According to DFT (PBEsol), randomly placed Cl atoms on Al sites in TiAl (space group P4/mmm) (5.9 per 100 lattice sites, or 12% of the Al sites) (remark: many defects may have changed form on relaxing) has a root-mean-square displacement of atoms from their ideal lattice positions of 0.24 Å and a maximum principal strain of any cell against the equal-volume ideal crystal, uncertainty up to 2 percentage points of 0.8 %. According to DFT (PBEsol), randomly placed Mo atoms on Rh sites in Rh (space group Fm-3m) (12.0 per 100 lattice sites) has a root-mean-square displacement of atoms from their ideal lattice positions of 0.04 Å and a maximum principal strain of any cell against the equal-volume ideal crystal, uncertainty up to 2 percentage points of 0.1 %. At the DFT (PBEsol) level, Cu randomly substituted for W in hexagonal WC (space group P-6m2, hexagonal) (11.8 defects per 100 lattice sites, i.e. 24% of the W sublattice) shows a root-mean-square displacement of atoms from their ideal lattice positions of 0.09 Å and a maximum principal strain of any cell against the equal-volume ideal crystal, uncertainty up to 2 percentage points of 1.3 %.